DFT results

- Sc5Ge2 (Pnma, #62): r²SCAN heat of formation -0.64 eV/atom